| compound | space group | system | method | remark | result | observed |
|---|---|---|---|---|---|---|
| MnFeSe2 | P-3m1 | -1.6% uniaxial strain along [0001] | optB88-vdW | doubtful | density of states within about 0.2 eV of the Fermi level 0.424 states/eV per atom; spin polarisation near the Fermi level 31.31 % | - |
| monoclinic AgAuPb3 | C2 | uniaxial [001] strain of -4.5% | GGA-PBE | - | density of states within about 0.2 eV of the Fermi level 0.414 states/eV per atom | - |
| rhombohedral C5Hf4Ta | R-3m | - | r²SCAN | - | density of states within about 0.2 eV of the Fermi level 0.182 states/eV per atom | - |
| cubic Cu | Fm-3m | - | GGA-PBEsol | - | density of states within about 0.2 eV of the Fermi level 0.298 states/eV per atom; mean Fermi velocity 10.94 10⁵ m/s; Drude plasma energy (mean over directions) 9.070 eV; resistivity times mean free path, ρλ (mean over directions) 6.577 10⁻¹⁶ Ω m² | plasma energy = 9.3 eV (bulk, Drude parameter) |
| cubic Ir3Pa | Pm-3m | - | r²SCAN | - | density of states within about 0.2 eV of the Fermi level 0.444 states/eV per atom; mean Fermi velocity 6.599 10⁵ m/s | - |
| orthorhombic CoNiSi2 | Pmm2 | - | r²SCAN | - | density of states within about 0.2 eV of the Fermi level 0.244 states/eV per atom; mean Fermi velocity 5.180 10⁵ m/s; spin polarisation near the Fermi level -30.20 %; largest spin moment on one atom 0.555 μB | - |
| HfWCN | R3m | at 5 GPa | WC | - | density of states within about 0.2 eV of the Fermi level 0.307 states/eV per atom; mean Fermi velocity 6.595 10⁵ m/s | - |
| TiRu | Pm-3m | on the lattice of ScRu | GGA-PBEsol | - | density of states within about 0.2 eV of the Fermi level 0.262 states/eV per atom; mean Fermi velocity 6.431 10⁵ m/s | - |
| tetragonal C2TaW | P4/mmm | +2.4% equibiaxial strain in (001) | r²SCAN | - | density of states within about 0.2 eV of the Fermi level 0.402 states/eV per atom; mean Fermi velocity 8.435 10⁵ m/s; mean in-plane stress, positive in tension 18.66 GPa | - |
| ε-Hf3N2 | - | uniaxial [0001] strain of +1% | GGA-PBE | - | density of states within about 0.2 eV of the Fermi level 0.322 states/eV per atom; energy relative to the unstrained cell 1.433 meV/atom; uniaxial stress, positive in tension 3.244 GPa | - |
| Bi2FeAlO6 | C2/m | at 8 GPa | PBE+U | doubtful: the result may owe much to the strain of another method's geometry | density of states within about 0.2 eV of the Fermi level 0.041 states/eV per atom; spin polarisation near the Fermi level 28.48 %; largest spin moment on one atom 4.197 μB | - |
| monoclinic Ag2Cu3NiSn2 | Pm | -3.6% equibiaxial strain in (001) | AM05 | - | density of states within about 0.2 eV of the Fermi level 0.346 states/eV per atom | - |
| orthorhombic AgCo5Sn2 | Amm2 | P = 5 GPa | GGA-PBEsol | - | density of states within about 0.2 eV of the Fermi level 1.358 states/eV per atom; spin polarisation near the Fermi level -62.10 %; largest spin moment on one atom 1.285 μB | - |
| triclinic Al4Co2CuPt | P1 | uniaxial [001] strain of +1.6% | r²SCAN | - | density of states within about 0.2 eV of the Fermi level 0.643 states/eV per atom; energy relative to the unstrained cell 1.967 meV/atom; uniaxial stress, positive in tension 3.121 GPa | - |
| NiSi2 | Fm-3m | -0.75% uniaxial strain along [110] | r²SCAN | - | density of states within about 0.2 eV of the Fermi level 0.277 states/eV per atom; mean Fermi velocity 6.765 10⁵ m/s | - |
| orthorhombic HfNbSi4Ti2 | Pmmm | - | LAK | - | density of states within about 0.2 eV of the Fermi level 0.522 states/eV per atom | - |
| tetragonal CuN2RbTa | P-4m2 | - | SCAN | - | density of states within about 0.2 eV of the Fermi level 0.548 states/eV per atom | - |
| tetragonal MoO6Te | P4/mmm | - | DFT-LDA | doubtful | density of states within about 0.2 eV of the Fermi level 0.101 states/eV per atom | - |
| tetragonal GeN4Si2Sn | I-4 | - | DFT-LDA | - | density of states within about 0.2 eV of the Fermi level 0.137 states/eV per atom | - |
| trigonal C3GePb3Sn | P3m1 | - | rev-vdW-DF2 | - | density of states within about 0.2 eV of the Fermi level 0.208 states/eV per atom | - |
| trigonal C2SiSn3 | P3m1 | - | DFT-LDA | - | density of states within about 0.2 eV of the Fermi level 0.290 states/eV per atom | - |
| PbSnO2Se | I4mm | - | r²SCAN | - | density of states within about 0.2 eV of the Fermi level 0.376 states/eV per atom | - |
| AuCuSb2 | P-3m1 | - | revPBE+D3(BJ) | - | density of states within about 0.2 eV of the Fermi level 0.417 states/eV per atom; mean Fermi velocity 8.133 10⁵ m/s | - |
| V3Ni | Pm-3n | on the lattice of V3Pt | GGA-PBE | - | density of states within about 0.2 eV of the Fermi level 1.470 states/eV per atom; largest spin moment on one atom 0.000 μB | - |